Q: What does PBE+D3(BJ) give for a 2D form of Ni$_{2}$SeTe (#160) (4L)?
A: The near-Fermi-level density of states (DOS, window half-width ≈ 0.2 eV) is 0.740 states/eV per atom.

Task: estimate the PBE+rVV10L result for the TiW(010) surface (#65) (6.8 Å thick film).
Answer: near-Fermi-level density of states (DOS, window half-width ≈ 0.2 eV) 1.603 states/eV per atom

Q: What does r²SCAN give for the RuCuAl$_{4}$(100) surface (#97) (8.9 Å thick film)?
A: The near-Fermi-level density of states (DOS, window half-width ≈ 0.2 eV) is 0.504 states/eV per atom.

Task: estimate the PBE+D3(BJ) result for a 2D form of TiSnS$_{2}$Se$_{2}$ (#10) (2L).
Answer: near-Fermi-level density of states (DOS, window half-width ≈ 0.2 eV) 0.231 states/eV per atom

Task: estimate the BLYP result for the SrAuSi$_{3}$(100) surface (#107) (6.6 Å thick film).
Answer: near-Fermi-level density of states (DOS, window half-width ≈ 0.2 eV) 0.479 states/eV per atom

Task: estimate the optB88-vdW result for a (11$\bar{2}$0)-oriented slab of CoPt (approx. thickness: 8 Å, orientation: {110} (parent cubic basis)).
Answer: near-Fermi-level density of states (DOS, window half-width ≈ 0.2 eV) 1.260 states/eV per atom, electron spin polarization in an energy window around E$_{F}$ -64.76 % and highest spin moment of any atom 2.007 μ_B

Task: estimate the DFT-LDA result for VSiC$_{2}$ (#156).
Answer: near-Fermi-level density of states (DOS, window half-width ≈ 0.2 eV) 0.430 states/eV per atom

Q: What does vdW-DF-cx give for TiC (P63/mmc)?
A: The near-Fermi-level density of states (DOS, window half-width ≈ 0.2 eV) is 0.119 states/eV per atom.

Q: What does GGA-PBE give for the Ti$_{2}$PBr(11$\bar{2}$0) surface (#187) (8.4 Å thick film)?
A: The near-Fermi-level density of states (DOS, window half-width ≈ 0.2 eV) is 0.782 states/eV per atom.

Q: What does GGA-PBE give for Ag (#166)?
A: The near-Fermi-level density of states (DOS, window half-width ≈ 0.2 eV) is 0.280 states/eV per atom and the average v$_{F}$ is 13.33 10⁵ m/s.

Task: estimate the DFT-LDA result for O1-CoO2 (P-3m1).
Answer: near-Fermi-level density of states (DOS, window half-width ≈ 0.2 eV) 0.912 states/eV per atom, average v$_{F}$ 1.553 10⁵ m/s, electron spin polarization in an energy window around E$_{F}$ -44.55 % and highest spin moment of any atom 0.559 μ_B

Task: estimate the GGA-PBEsol result for the (001) surface of rock-salt ZrN (Fm-3m) (20.5 Å film).
Answer: near-Fermi-level density of states (DOS, window half-width ≈ 0.2 eV) 0.344 states/eV per atom

Q: What does RPBE+D3 give for the (100) surface of NaAlSi (P4/nmm) (10.2 Å film)?
A: The near-Fermi-level density of states (DOS, window half-width ≈ 0.2 eV) is 0.157 states/eV per atom.

Q: What does r²SCAN+SOC give for the (100) surface of Na3Sn (I4/mmm) (9.6 Å film)?
A: The near-Fermi-level density of states (DOS, window half-width ≈ 0.2 eV) is 0.536 states/eV per atom.

Task: estimate the DFT-LDA result for a (001)-oriented slab of NiSi (thickness ≈ 11 Å).
Answer: near-Fermi-level density of states (DOS, window half-width ≈ 0.2 eV) 0.405 states/eV per atom

Q: What does r²SCAN give for the Ca$_{2}$CuO$_{3}$(010) surface (#71) (5.7 Å thick film)?
A: The near-Fermi-level density of states (DOS, window half-width ≈ 0.2 eV) is 0.295 states/eV per atom.

Task: estimate the GGA-PBE result for the SnGeSb$_{2}$(11$\bar{2}$0) surface (#160) (9.7 Å thick film) (remark: doubtful).
Answer: near-Fermi-level density of states (DOS, window half-width ≈ 0.2 eV) 0.318 states/eV per atom

Task: estimate the PBE+D3(BJ) result for Ga$_{3}$Sn (#8).
Answer: near-Fermi-level density of states (DOS, window half-width ≈ 0.2 eV) 0.282 states/eV per atom and average v$_{F}$ 9.685 10⁵ m/s

Q: What does RPBE give for the Fe$_{2}$Co(010) surface (#69) (9.9 Å thick film)?
A: The near-Fermi-level density of states (DOS, window half-width ≈ 0.2 eV) is 0.719 states/eV per atom, the electron spin polarization in an energy window around E$_{F}$ is -51.71 % and the highest spin moment of any atom is 2.738 μ_B.

Q: What does GGA-PBE give for the HfTiN$_{2}$(110) surface (#123) (6.6 Å thick film)?
A: The near-Fermi-level density of states (DOS, window half-width ≈ 0.2 eV) is 0.404 states/eV per atom.

Task: estimate the DFT-LDA result for the HgSbTe$_{2}$(11$\bar{2}$0) surface (#187) (7.7 Å thick film) (remark: doubtful).
Answer: near-Fermi-level density of states (DOS, window half-width ≈ 0.2 eV) 0.459 states/eV per atom

Task: estimate the DFT-LDA result for the (11-20) surface of VTiCN (R3m) (5.8 Å film).
Answer: near-Fermi-level density of states (DOS, window half-width ≈ 0.2 eV) 0.570 states/eV per atom

Task: estimate the RPBE result for a (0001) film of WSi2 (about 9 Å thick, with Sn for the outermost Si).
Answer: near-Fermi-level density of states (DOS, window half-width ≈ 0.2 eV) 0.712 states/eV per atom

Task: estimate the DFT-LDA result for Li$_{3}$Cd (#225).
Answer: near-Fermi-level density of states (DOS, window half-width ≈ 0.2 eV) 0.422 states/eV per atom and average v$_{F}$ 8.016 10⁵ m/s

Q: What does GGA-PBEsol give for the Li$_{2}$AuGa(110) surface (#216) (8.7 Å thick film)?
A: The near-Fermi-level density of states (DOS, window half-width ≈ 0.2 eV) is 0.293 states/eV per atom.

Q: What does revPBE give for the CoAl(10$\bar{1}$0) surface (#166) (5.4 Å thick film)?
A: The near-Fermi-level density of states (DOS, window half-width ≈ 0.2 eV) is 0.853 states/eV per atom, the electron spin polarization in an energy window around E$_{F}$ is -30.58 % and the highest spin moment of any atom is 1.365 μ_B.

Q: What does GGA-PBEsol give for La3Y (P63/mmc)?
A: The near-Fermi-level density of states (DOS, window half-width ≈ 0.2 eV) is 1.817 states/eV per atom.

Q: What does GGA-PBEsol give for a (001) film of CaSi (about 10 Å thick, with Sr for the outermost Ca) (remark: doubtful)?
A: The near-Fermi-level density of states (DOS, window half-width ≈ 0.2 eV) is 0.252 states/eV per atom.

Q: What does GGA-PBEsol give for the WCrSi$_{4}$(010) surface (#12) (9.4 Å thick film) (remark: doubtful)?
A: The near-Fermi-level density of states (DOS, window half-width ≈ 0.2 eV) is 0.634 states/eV per atom.

Q: What does GGA-PBE give for the (110) surface of TiNbRu2 (Fm-3m) (4.4 Å film) (remark: doubtful)?
A: The near-Fermi-level density of states (DOS, window half-width ≈ 0.2 eV) is 0.870 states/eV per atom.

Task: estimate the DFT-LDA result for a 2D form of NbSe$_{2}$ (#194) (2L).
Answer: near-Fermi-level density of states (DOS, window half-width ≈ 0.2 eV) 0.867 states/eV per atom

Task: estimate the GGA-PBEsol result for TiGeSi (#15).
Answer: near-Fermi-level density of states (DOS, window half-width ≈ 0.2 eV) 0.359 states/eV per atom